A neutral missing magnesium atom in Au3Mg2 (P-3m1) (calculated in a cell of 30 atoms) was studied in DFT (PBE), where its N(E) within ~0.4 eV of E_F equals 0.311 states/eV per atom.
TaWMo2 (Fm-3m) was studied in DFT (PBE), where its formation enthalpy equals -0.13 eV per atom.
Within WC, a (001)-oriented CuAuSn surface (I4/mmm) (19.4 Å thick) is found to have a N(E) within ~0.2 eV of E_F of 0.443 states/eV per atom.
WSnTeSe3 (C2/m) was studied in PET-OMAD-S (machine-learned potential), where its θ_D from the mean sound velocity equals 162.3 K.
Within PET-OMAD-S (machine-learned potential), a neutral Ti-on-Si antisite (site 3 of 6) in HfZr2TiSi8 (Cm) (24-atom cell, from the pure elements) is found to have an energy of formation of 1.15 eV.
Within DFT-LDA, ordered TaSe1.5S0.5 (P3m1) is found to have a N(E) within ~0.4 eV of E_F of 0.492 states/eV per atom.
ordered Ge0.5Si0.5O2 (C2) was studied in SevenNet-l3i5 (machine-learned potential), where its formation enthalpy equals -2.19 eV per atom.
The (10-10) surface of TaN (P-62m) (6.0 Å film) was studied in r2SCAN meta-GGA, where its N(E) within ~0.2 eV of E_F equals 0.372 states/eV per atom.
Within r2SCAN meta-GGA, MoNiSi (F-43m) is found to have a N(E) within ~0.2 eV of E_F of 0.414 states/eV per atom, an average v_F of 1.683 10⁵ m/s, a spin polarization near the Fermi level of 38.38 % and a largest atomic spin magnetic moment of 1.139 μB.
Within r2SCAN meta-GGA, the (100) surface of Cd2SeTe (Pmn21) (4.4 Å film) is found to have a surface energy σ of 0.24 J/m^2.
1T-SnSe2 was studied in vdW-DF-cx, where its calculated E_g (direct) equals 0.717 eV. Measurements on it find a smallest direct gap of 1.97 eV (CdI2 type, single crystal, 77 K, allowed direct transitions, optical absorption edge).
a (0001)-oriented hcp Pb surface (5.8 Å thick) was studied in DFT-LDA, where its electron work function equals 3.97 eV. In experiments on Pb (Fm-3m), the work function is 4 eV (photoelectric).
a (11-20)-oriented MgScGaO4 surface (R3m) (6.6 Å thick) was studied in DFT (PBEsol), where its ionisation energy equals 5.92 eV.
a (100)-oriented Sr2TiSnO6 surface (I4/m) (5.6 Å thick) was studied in r2SCAN meta-GGA, where its surface energy σ equals 1.09 J/m^2.
a (010)-oriented BiSeI surface (Pnma) (6.3 Å thick) was studied in DFT (PBE), where its mean nearest-neighbour (NN) spacing equals 2.817 Å, its distance between the top and bottom atomic planes of the slab equals 4.246 Å and its minimum interatomic distance equals 2.546 Å.
a (100)-oriented Zr2O2STe surface (P2_1) (17.4 Å thick) was studied in DFT-LDA, where its ionisation energy equals 5.52 eV.
Within DFT (PBEsol), HfVO4 (I-4m2) (remark: doubtful) is found to have a N(E) within ~0.4 eV of E_F of 0.440 states/eV per atom and a spin polarization near the Fermi level of 91.96 %.
GeSi3C3Sn (P3m1) was studied in RPBE+D3, where its formation enthalpy equals 0.41 eV per atom.
ordered Hf0.75Ti0.25O2 (Immm) was studied in DFT (PBEsol), where its density equals 8.250 g/cc, its mean nearest-neighbour (NN) spacing equals 2.010 Å, its a-axis lattice constant equals 6.297 Å, its unit-cell edge length b equals 6.742 Å, its unit-cell edge length c equals 6.745 Å and its average bond length from Hf to its 6 closest atoms equals 2.077 Å.
Within r2SCAN meta-GGA, a (110)-oriented tetragonal AgInSe2 surface (8.6 Å thick) is found to have a mean nearest-neighbour (NN) spacing of 2.565 Å, a distance between the top and bottom atomic planes of the slab of 7.503 Å and a minimum interatomic distance of 2.496 Å.
a (010)-oriented W2Mo surface (Cmmm) (9.5 Å thick) was studied in r2SCAN meta-GGA (remark: doubtful: it includes the strain energy of another functional's geometry), where its surface energy σ equals 3.93 J/m^2.
Within PBE0@PBE, SnSiO4 (Cmmm) is found to have a calculated maximum gap around the Fermi energy of 4.851 eV and a calculated energy separation between the highest filled and lowest empty states of 4.851 eV.
Within HSE06 hybrid DFT, a (010)-oriented InGa3AsPSb2 surface (Cm) (10.5 Å thick) is found to have an electron affinity of 3.92 eV.
Within PBE+D3, a (11-20)-oriented wurtzite InSb surface (7.0 Å thick) is found to have an ionisation energy of 4.85 eV. In the lab, InSb (F-43m) shows an ionisation energy of 4.77 eV (photothreshold).